* InGaZnO4 in a low-density amorphous state at 5.53 g/cm³, In atom (neighbours O at 2.08, 2.13, 2.14, 2.25, 2.27 and 2.36 Å; nearest metal Ga at 2.79 Å; 4.49 Å from the defect) at an O vacancy (charge +1; the missing O was bonded to 2 In and 2 Zn; nearest metals In at 1.9 Å, In at 2.2 Å, Zn at 2.4 Å, Zn at 3.1 Å and Zn at 3.6 Å): LAK on r²SCAN geometries (remark: a learned potential made the glass; this form is never the stable one in HSE06) s-orbital spin population in the atom's PAW sphere 0.003 electrons, p component of the local spin magnetization in the PAW sphere 0.000 electrons, d contribution to the atomic spin moment inside the PAW sphere 0.001 electrons
* amorphous In-Ga-Zn-O (In:Ga:Zn = 2:3:1), In atom (neighbours O at 2.09, 2.16 and 2.17 Å; nearest metal Zn at 3.15 Å; 2.15 Å from the defect) with the most spin in its sphere at an O vacancy holding one H (charge 0; as H on metal; the missing O was bonded to 2 Ga and 1 Zn; nearest metals Zn at 2.1 Å, In at 2.1 Å, In at 2.5 Å, Ga at 3.2 Å and Ga at 3.6 Å): r2SCAN (remark: a learned potential made the glass; this form is never the stable one in HSE06) s-orbital spin population in the atom's PAW sphere 0.183 electrons, p component of the local spin magnetization in the PAW sphere 0.084 electrons, d contribution to the atomic spin moment inside the PAW sphere -0.004 electrons
* amorphous In-Ga-Zn-O (In:Ga:Zn = 1:3:6), Zn atom (neighbours O at 2.03, 2.04, 2.04 and 2.27 Å; nearest metal Zn at 2.89 Å; 2.03 Å from the defect) at an O vacancy (charge +1; the missing O was bonded to 1 Ga and 3 Zn; nearest metals Zn at 1.7 Å, Zn at 2.0 Å, Zn at 2.6 Å, Ga at 2.7 Å and Ga at 3.4 Å): HSE06 on r²SCAN geometries (remark: a learned potential made the glass; this form is never the stable one in HSE06) s-orbital spin population in the atom's PAW sphere 0.030 electrons, p component of the local spin magnetization in the PAW sphere 0.023 electrons, d contribution to the atomic spin moment inside the PAW sphere 0.009 electrons
* amorphous Ga-Zn oxide (Ga:Zn = 2:1), O atom (neighbours Ga at 1.84 Å (which has 3 O), Ga at 1.87 Å (4 O), Zn at 1.91 Å (4 O); 2.87 Å from the defect) at an O vacancy (charge +1; the missing O was bonded to 2 Ga and 1 Zn; nearest metals Ga at 1.7 Å, Ga at 1.8 Å, Zn at 2.2 Å, Zn at 3.0 Å and Ga at 3.0 Å): HSE06 on r²SCAN geometries (remark: a learned potential made the glass; this form is never the stable one in HSE06) s-orbital spin population in the atom's PAW sphere 0.004 electrons, p component of the local spin magnetization in the PAW sphere 0.045 electrons
* amorphous In-Ga-Zn oxide (In:Ga:Zn = 1:2:1), Ga atom (neighbours O at 1.82, 1.87, 1.90 and 1.93 Å; nearest metal Zn at 3.20 Å; 2.46 Å from the defect) at interstitial H (charge 0; as H on metal; nearest metals Zn at 1.8 Å, Ga at 2.5 Å, Ga at 2.9 Å, Ga at 3.0 Å and Ga at 3.1 Å): HSE06 on r²SCAN geometries (remark: a learned potential made the glass; this form is never the stable one in HSE06) s-orbital spin population in the atom's PAW sphere -0.003 electrons, p component of the local spin magnetization in the PAW sphere -0.004 electrons, d contribution to the atomic spin moment inside the PAW sphere 0.000 electrons
* amorphous In-Ga-Zn-O (In:Ga:Zn = 4:2:3), O atom (neighbours Zn at 1.91 Å (which has 4 O), Zn at 1.97 Å (4 O), In at 2.15 Å (5 O), In at 2.36 Å (6 O); 2.5 Å from the defect) at an O vacancy holding one H (charge 0; as H on metal; the missing O was bonded to 1 In, 1 Ga and 2 Zn; nearest metals In at 1.7 Å, In at 2.2 Å, In at 2.3 Å, Zn at 2.9 Å and Ga at 3.4 Å): LAK on r²SCAN geometries (remark: a learned potential made the glass; this form is never the stable one in HSE06) s-orbital spin population in the atom's PAW sphere 0.003 electrons, p component of the local spin magnetization in the PAW sphere 0.042 electrons
* non-crystalline Ga-Zn oxide of metal composition Ga:Zn = 1:1, O atom (neighbours Ga at 1.83 Å (which has 3 O), Ga at 1.90 Å (4 O), Zn at 2.14 Å (5 O); 2.95 Å from the defect) at an O vacancy (charge +1; the missing O was bonded to 2 Ga and 1 Zn; nearest metals Ga at 1.9 Å, Zn at 1.9 Å, Ga at 2.5 Å, Zn at 3.0 Å and Ga at 3.4 Å): r2SCAN (remark: a learned potential made the glass; this form is never the stable one in HSE06) s-orbital spin population in the atom's PAW sphere 0.004 electrons, p component of the local spin magnetization in the PAW sphere 0.070 electrons
* amorphous In-Ga oxide (In:Ga = 1:2), In atom (neighbours O at 2.09, 2.12, 2.17, 2.22 and 2.31 Å; nearest metal Ga at 3.18 Å; 4.7 Å from the defect) at an O vacancy (charge +1; the missing O was bonded to 3 Ga; nearest metals Ga at 2.0 Å, Ga at 2.1 Å, Ga at 2.4 Å, Ga at 2.8 Å and Ga at 3.3 Å): r2SCAN (remark: a learned potential made the glass; this form is never the stable one in HSE06) s-orbital spin population in the atom's PAW sphere 0.004 electrons, p component of the local spin magnetization in the PAW sphere 0.001 electrons, d contribution to the atomic spin moment inside the PAW sphere 0.001 electrons